First-principles data

oxygen vacancy with an added hydrogen atom near the interface of orthorhombic Hf₀.₅Zr₀.₅O₂(100) deposited on amorphous SiO₂, d = 1.8 Å from interface 2, in the o-Hf₀.₅Zr₀.₅O₂ region; HISS (remark: one site in one model; not checked against measurements); H binding energy at fixed charge state q = +1 (free-atom reference, positive = bound) 3.72 eV; H binding energy at fixed charge state q = 0 (free-atom reference, positive = bound) 2.87 eV; H binding energy at fixed charge state q = -1 (free-atom reference, positive = bound) 3.00 eV; binding energy (positive if bound) relative to a free H atom (Fermi level at the CBM of orthorhombic Hf0.5Zr0.5O2) 2.28 eV
P_Si–H complex near the Si(001)/SiO₂ interface, depth in Si = 3.7 Å, relative to interface 1; HISS (remark: one site in one model; its depth differs with its charge; not checked against measurements); H detachment energy to a free atom (electron chemical potential at the Si valence band top, positive if bound) 1.36 eV
As dangling bond (back-bonded to two Ga and one In) with added H near the Al₂O₃/In₀.₅Ga₀.₅As(110) interface, 0.6 Å into In₀.₅Ga₀.₅As from interface 1 (top (110) face of In₀.₅Ga₀.₅As, in contact with Al₂O₃); HISS (remark: one site in one model; the defect moves or rebonds away from this site; a lower structure may be missing; includes a wider rearrangement of the stack; not checked against measurements); H binding energy Eb (free-atom reference, EF at the In₀.₅Ga₀.₅As VBM, positive = bound) 2.24 eV; BE w.r.t. free H atom (positive = bound, midgap EF in In₀.₅Ga₀.₅As) 1.92 eV
N on O's site with added H near the interface of amorphous HfO2 on amorphous In3GaZn2O8, 0.5 Å into the amorphous In3GaZn2O8 from interface 1; DFT-HSE06 (remark: one site in one model; includes a wider rearrangement of the stack; not checked against measurements); binding energy with respect to atomic H (positive = exothermic binding) at EF = EC of amorphous In₃GaZn₂O₈ 4.23 eV
V_Ga + H near the interface of an amorphous HfO₂ film on amorphous InGaZnO₄, z = 1.0 Å into amorphous InGaZnO₄, with z = 0 at interface 1; DFT-HSE06 (remark: one site in one model; includes a wider rearrangement of the stack; an unsure charge correction; not checked against measurements); H binding energy at fixed charge state q = +3 (free-atom reference, positive = bound) 4.87 eV; H binding energy at fixed charge state q = +2 (free-atom reference, positive = bound) 4.51 eV
O on N's site with added H near the interface of Al2O3 on Al0.25Ga0.75N(0001), depth 3.6 Å in the Al₀.₂₅Ga₀.₇₅N, Ga-polar (0001) face against Al₂O₃, interface 1; DFT-r2SCAN (remark: one site in one model; not checked against measurements); H binding energy Eb (free-atom reference, EF at the Al₀.₂₅Ga₀.₇₅N VBM, positive = bound) 2.30 eV; BE w.r.t. free H atom (positive = bound, midgap EF in Al₀.₂₅Ga₀.₇₅N) 0.85 eV; H removal energy referenced to the free atom at EF = Ev + Eg of Al₀.₂₅Ga₀.₇₅N (positive if bound) 1.84 eV
V_N + H near the Al₂SiO₅/GaN(0001) interface, depth 0.8 Å in the GaN, N-polar (0001̄) face against Al₂SiO₅, interface 2; DFT-HSE06 (remark: one site in one model; includes a wider rearrangement of the stack; not checked against measurements); H binding energy at fixed charge state q = +1 (free-atom reference, positive = bound) 1.30 eV
N dangling bond (backed by two Si) with added H near the interface of SiO2 on Si3N4 (model 2), z = 2.9 Å into amorphous Si₃N₄, with z = 0 at interface 2; DFT-r2SCAN (remark: one site in one model; a lower structure may be missing; not checked against measurements); H binding energy at fixed charge state q = 0 (free-atom reference, positive = bound) 5.11 eV; energy required to remove the H atom to a free atom, with the Fermi level at the VBM of amorphous Si₃N₄ 5.11 eV; H binding energy with EF at midgap of a-Si₃N₄ (free-atom reference, positive = bound) 3.81 eV; binding energy with respect to atomic H (positive = exothermic binding) at EF = EC of amorphous Si₃N₄ 2.03 eV
near-interface Ge2O≡Ge• center with added H in GeO₂/Ge(001), depth in Ge = 0.8 Å, relative to interface 1; DFT-HSE06 (remark: one site in one model; a lower structure may be missing; not checked against measurements); H binding energy at fixed charge state q = 0 (free-atom reference, positive = bound) 2.95 eV; H detachment energy to a free atom (electron chemical potential at the Ge valence band top, positive if bound) 2.95 eV; Eb vs. free H atom (EF at Ge midgap, positive if bound) 2.87 eV; binding energy relative to an isolated H atom with the Fermi level at the Ge conduction band minimum (positive = bound) 2.53 eV
nitrogen on the oxygen site with added hydrogen near the interface of a-HfO₂ on a-InGa₃Zn₂O₈, z = 0.6 Å into amorphous InGa₃Zn₂O₈, with z = 0 at interface 1; HISS (remark: one site in one model; not checked against measurements); H binding energy at fixed charge state q = 0 (free-atom reference, positive = bound) 4.55 eV; binding energy with respect to atomic H (positive = exothermic binding) at EF = EC of amorphous InGa₃Zn₂O₈ 3.84 eV
V_N + H near the HfO₂/GaN(0001) interface, depth 1.5 Å in the GaN, Ga-polar (0001) face against HfO₂, interface 1; DFT-r2SCAN (remark: one site in one model; the defect moves or rebonds away from this site; includes a wider rearrangement of the stack; its depth differs with its charge; not checked against measurements); H removal energy referenced to the free atom at EF = Ev + Eg of GaN (positive if bound) 1.09 eV
N dangling bond back-bonded to two Si with H added, near the interface of Si₃N₄ with the polar faces of GaN, 3.4 Å inside the a-Si₃N₄ layer, measured from interface 2 with the N-face (0001̄) of GaN; HISS (remark: one site in one model; a lower structure may be missing; not checked against measurements); BE w.r.t. free H atom (positive = bound, midgap EF in GaN) 4.51 eV; H removal energy referenced to the free atom at EF = Ev + Eg of GaN (positive if bound) 2.55 eV
nitrogen on the oxygen site with added hydrogen near the interface of a-Al₂O₃ on a-InGa₃Zn₂O₈, z = 0.2 Å into amorphous InGa₃Zn₂O₈, with z = 0 at interface 1; DFT-HSE06 (remark: one site in one model; a nearby site is lower; a lower state of another sort isn't counted; includes a wider rearrangement of the stack; an unsure charge correction; the passivant doesn't stay bonded at the defect; its depth differs with its charge; not checked against measurements); energy required to remove the H atom to a free atom, with the Fermi level at the VBM of amorphous InGa₃Zn₂O₈ 6.21 eV
V_O+H near the SiO₂/Si₀.₅Ge₀.₅(001) interface, with the Si₀.₅Ge₀.₅ strained to Si, z = 0.3 Å into Si₀.₅Ge₀.₅, with z = 0 at interface 1; DFT-HSE06 (remark: one site in one model; not checked against measurements); H binding energy at fixed charge state q = 0 (free-atom reference, positive = bound) 1.71 eV; H binding energy Eb (free-atom reference, EF at the Si₀.₅Ge₀.₅ VBM, positive = bound) 2.04 eV; BE w.r.t. free H atom (positive = bound, midgap EF in Si₀.₅Ge₀.₅) 1.71 eV; H removal energy referenced to the free atom at EF = Ev + Eg of Si₀.₅Ge₀.₅ (positive if bound) 2.05 eV
dangling bond on a Ga atom bonded to three N, with H added, near the interface of SiO₂ on the polar orientations of GaN, depth 0.6 Å in the GaN, Ga-polar (0001) face against SiO₂, interface 1; DFT-HSE06 (remark: one site in one model; a lower structure may be missing; not checked against measurements); BE w.r.t. free H atom (positive = bound, midgap EF in GaN) 1.96 eV; H removal energy referenced to the free atom at EF = Ev + Eg of GaN (positive if bound) 3.29 eV
C dangling bond (backed by three Si, a C adatom over a second-layer C) with added H near the interface of nitrided SiO2 on the polar faces of 4H-SiC, interface 1, 4H-SiC(0001) (Si face) against nitrided a-SiO₂, site 0.4 Å into the SiO₂; DFT-HSE06 (remark: one site in one model; a lower structure may be missing; this method missed its lab check); H binding energy at fixed charge state q = 0 (free-atom reference, positive = bound) 4.63 eV; H removal energy referenced to the free atom at EF = (Ec + Ev)/2 of 4H-SiC (positive if bound) 3.67 eV; binding energy with respect to free atomic hydrogen for a Fermi level at the 4H-SiC conduction-band edge (positive means favourable) 4.63 eV